Calculated properties

formula; method; remark; a-axis ρ₀λ figure of merit in the constant-mean-free-path approximation [×10⁻¹⁶ Ω m²]; product of bulk resistivity and electron mean free path for current along c, with constant mean free path [×10⁻¹⁶ Ω m²]; ρλ averaged over directions at constant λ [×10⁻¹⁶ Ω m²]
D8m pentatungsten trisilicide; HSE06 hybrid DFT; not checked against measurements; 16.0; 18.7; 16.8